First-principles data

r2SCAN+rVV10 gives one Ar atom in densified glassy SiO2 (most favorable site in one cell, center to nearest glass atom 2.77 Å before insertion, shortest contact after insertion 2.89 Å for Ar–O, no thermal motion) (remark: the glass is a bond-switching model) a guest harm. vib. freq. (highest, glass fixed) of 150 cm-1, a 2nd largest harmonic wavenumber of the guest species with the host immobilized of 120 cm-1 and a rigid-host harmonic frequency ω of guest mode 3 (in descending order of frequency) of 80 cm-1.